Task: estimate the r2SCAN-L result for MAX-phase Ta₂GaC (+0.75% uniaxial strain along [1-100]).
Answer: D(E) averaged from about 0.2 eV below to about 0.2 eV above EF 0.389 states/eV per atom